crystal  space group  system  experimental value  functional  remark  defect formation energy [eV]
Sn4S4SeTe3  Cm  neutral Se-on-Sn antisite (next to 4 S, 1 Se and 1 Te), 24-atom cell, from the pure elements  -  DFT (PBEsol)  -  1.7
Pd2Ni2GeSi3  No. 6  neutral native Ge interstitial, relative to the pure elements, supercell of 32 atoms  -  DFT (PBEsol)  doubtful: it includes the strain energy of another functional's geometry  2.3
Ga2AsP  No. 115  neutral Ga-on-P antisite defect, relative to the pure elements, supercell of 32 atoms  -  DFT-LDA  doubtful  2.1
HfSSe  No. 11  neutral Se vacancy, relative to the pure elements, supercell of 24 atoms  -  PET-OMat-S+D3(BJ) (machine-learned potential)  -  3.1
Sn3Se2Te  No. 71  neutral Sn vacancy (site 2 of 2), relative to the pure elements, supercell of 30 atoms  -  DFT (PBEsol)  doubtful: it includes the strain energy of another functional's geometry  0.8
Nb2MoN3  No. 63  neutral Nb vacancy, relative to the pure elements, supercell of 36 atoms  -  DFT-LDA  -  1.2
In2Ga3Al3N8  No. 6  neutral Al-on-Ga antisite defect (site 1 of 3), relative to the pure elements, supercell of 32 atoms  -  PET-OMat-S (machine-learned potential)  -  -1.8
diamond-cubic Ge  -  neutral monovacancy, relative to the pure elements, supercell of 32 atoms  Ge (Fd-3m): vacancy formation energy = 2 eV (from quenched-in acceptor attributed to vacancy, quenching)  GFN1-xTB (tight binding)  -  1.1